DFT results

Cr3Co4 (I4/mmm, tetragonal) / optPBE-vdW / electronic DOS in a window of about ±0.2 eV centered on the Fermi energy 1.514 states/eV per atom / spin polarization P close to the Fermi level -29.93 % / maximum site-projected spin moment 1.364 μ_B
ScAg3 (P4/nmm, tetragonal) / r2SCAN / formation enthalpy -0.06 eV per atom
CrPd3 (I4/mmm, tetragonal), (001) in-plane biaxial strain of -2.4%, no out-of-plane cell relaxation / r2SCAN / net magnetization 0.84 μB/atom
CoTe (I-4m2, tetragonal) / r2SCAN / mean atomic volume 22.2 Å³ per atom